Calculated properties

According to PBEsol ΔSCF on r2SCAN+rVV10 geometries, a C atom (bonded to 3 H and Si; one of 3 alike) of intact adsorbed SiMe3(NMe2) on fluorinated wurtzite ZnO(10-10), with 11.9 F per nm² (coverage 0.75 per nm²) (remark: not checked against measurements; the surface is metastable, as it has a lower form; a bond of the surface opens) has a C 1s CLS (reference: C bonded to 3 H and 1 Si in gaseous TMSDMA) of 0.87 eV.
At the r2SCAN molecular dynamics level, the recoil ejection of MoF from the surface of one-layer MoS<sub>2</sub> with 2.9 S atoms per nm² replaced by F (one trajectory at a recoil energy of 14.24 eV, collective outward-normal kick to MoF including bridging ligands, 5 Mo-S and 1 F-Mo surface bonds, Mo 1.53 Å below the highest atom, 1.40 nm² cell, 0 K) shows a mag. moment on the MoF (atomic spheres, 10.66 fs) of 0.03 μ_B, a mag. moment on the MoF (atomic spheres, 24.28 fs) of 1.49 μ_B, a mag. moment on the MoF (atomic spheres, 40.89 fs) of 2.34 μ_B, a mag. moment on the MoF (atomic spheres, 59.12 fs) of 2.63 μ_B, a mag. moment on the MoF (atomic spheres, 78.47 fs) of 2.73 μ_B and a mag. moment on the MoF (atomic spheres, 94.81 fs) of 2.55 μ_B.